Calculations on BaRh2Sb2 [I4/mmm, #139] with HSE06 yield a mean atomic volume of 24.5 Å^3/atom.
Calculations on InGa5AlSb7 [R3m, #160] with PBEsol yield a lowest q = 0 optical phonon frequency ν_opt (minus sign if imaginary) of 24.22 cm^-1, a lattice thermal conductivity at 300 K, averaged over x, y and z of 12.59 W m⁻¹ K⁻¹, a κL perpendicular to c at 300 K of 14.14 W m⁻¹ K⁻¹, a c-axis lattice thermal conductivity at 300 K of 9.497 W m⁻¹ K⁻¹ and a directionally averaged lattice thermal conductivity at 300 K without isotope scattering of 12.77 W m⁻¹ K⁻¹.
Calculations on ordered In0.375Ga0.625As [R3m, #160] with PBEsol yield a mean atomic volume of 24.7 Å^3/atom.
Calculations on Ca4SOF4 [C2/m, #12] with r2SCAN+D3(BJ)-ATM (remark: doubtful: it includes the strain energy of another functional's geometry) yield a formation energy from the elements of -3.62 eV per atom.